DFT results

According to r2SCAN, NiIr₂Zr (space group P4/mmm, No. 123) has a unit-cell parameter a of 3.930 Å and a lattice parameter c of 3.810 Å.